Computed values

TiTa2Mo6 (P-31m), Ag substituting for Mo, 1 in 18 | HSE06 | near-Fermi-level density of states (DOS, window half-width ≈ 0.4 eV) 0.572 states/eV per atom
Hf2TiMoN2 (Amm2), B on the N site (next to 4 Hf, 1 Mo and 1 Ti), 1 in 8 | r2SCAN | near-Fermi-level density of states (DOS, window half-width ≈ 0.4 eV) 0.501 states/eV per atom
CoNi3Cu2Al6 (Amm2), Si on the Al site (next to 6 Al, 2 Cu and 6 Ni), 1 in 12 | PBEsol | near-Fermi-level density of states (DOS, window half-width ≈ 0.4 eV) 0.375 states/eV per atom
SnSi5C4Ge2 (Pm), neutral vacancy on the Si sublattice (site 2 of 5), 24-atom cell | r2SCAN+SOC (remark: doubtful) | near-Fermi-level density of states (DOS, window half-width ≈ 0.4 eV) 0.123 states/eV per atom
Ba2Sr2Zn (I4/mmm) | rev-vdW-DF2 | near-Fermi-level density of states (DOS, window half-width ≈ 0.4 eV) 1.215 states/eV per atom
RhCoZnAl (F-43m), neutral Zn-on-Co antisite defect, 32-atom cell | HSE06 | near-Fermi-level density of states (DOS, window half-width ≈ 0.4 eV) 0.236 states/eV per atom
MoN (Pm-3m) | r2SCAN | near-Fermi-level density of states (DOS, window half-width ≈ 0.4 eV) 0.335 states/eV per atom
CaCo5 (P6/mmm) | LDA | near-Fermi-level density of states (DOS, window half-width ≈ 0.4 eV) 1.545 states/eV per atom | spin polarization near EF -71.52 % | highest spin magnetic moment among all atomic sites 1.628 Bohr magnetons
RuCu2Al3 (P4/mmm) | optB88-vdW (remark: doubtful) | near-Fermi-level density of states (DOS, window half-width ≈ 0.4 eV) 0.224 states/eV per atom
TiSbTe (Immm) | r2SCAN+rVV10 | near-Fermi-level density of states (DOS, window half-width ≈ 0.4 eV) 0.259 states/eV per atom
La3CuN3 (P4/mmm), neutral vacancy on the N sublattice (next to 1 Cu), 28-atom cell | r2SCAN | near-Fermi-level density of states (DOS, window half-width ≈ 0.4 eV) 0.275 states/eV per atom
AgCuAl6 (Fm-3m), neutral O in an interstitial position, 32-atom cell | LDA+U | near-Fermi-level density of states (DOS, window half-width ≈ 0.4 eV) 0.351 states/eV per atom
Hf3NbMo2N6 (R3), neutral vacancy on the N sublattice (site 1 of 2), 48-atom cell | HSE06 | near-Fermi-level density of states (DOS, window half-width ≈ 0.4 eV) 0.221 states/eV per atom
A15 Ta3Sn, Ru on the Sn site, 1 in 8 | HISS | near-Fermi-level density of states (DOS, window half-width ≈ 0.4 eV) 0.685 states/eV per atom
ordered TaSi0.5Ge0.5 (Pmm2), neutral Ta-on-Si antisite defect, 32-atom cell | WC | near-Fermi-level density of states (DOS, window half-width ≈ 0.4 eV) 0.457 states/eV per atom
SrCuTiH6 (F-43m) | r2SCAN | near-Fermi-level density of states (DOS, window half-width ≈ 0.4 eV) 0.533 states/eV per atom | spin polarization near EF 80.30 % | highest spin magnetic moment among all atomic sites 0.784 Bohr magnetons
Nb2AuC (Cmcm) | HSE06 | near-Fermi-level density of states (DOS, window half-width ≈ 0.4 eV) 0.425 states/eV per atom
MgLaRu (P31m), Au on the Ru site (next to 3 La and 6 Mg), 1 in 9 | r2SCAN | near-Fermi-level density of states (DOS, window half-width ≈ 0.4 eV) 0.518 states/eV per atom
NbRhP (Pnma), neutral P vacancy, 24-atom cell | HSEsol | near-Fermi-level density of states (DOS, window half-width ≈ 0.4 eV) 0.395 states/eV per atom
ZrNbTi6Si8 (P2/m), neutral vacancy on the Ti sublattice (site 3 of 4), 32-atom cell | TM | near-Fermi-level density of states (DOS, window half-width ≈ 0.4 eV) 0.604 states/eV per atom
Zr3AlC2 MAX phase, O on the C site, 1 in 12 | HSE12s | near-Fermi-level density of states (DOS, window half-width ≈ 0.4 eV) 0.237 states/eV per atom
ScNiNO (Pmmm), neutral N vacancy, 32-atom cell | r2SCAN | near-Fermi-level density of states (DOS, window half-width ≈ 0.4 eV) 0.251 states/eV per atom | total magnetization of the cell 0.001 Bohr magnetons | highest spin magnetic moment among all atomic sites 1.518 Bohr magnetons
SrPdZnGa (R3m) | r2SCAN+SOC | near-Fermi-level density of states (DOS, window half-width ≈ 0.4 eV) 0.428 states/eV per atom
AlB3N3As (Pm) | PBEsol | near-Fermi-level density of states (DOS, window half-width ≈ 0.4 eV) 0.158 states/eV per atom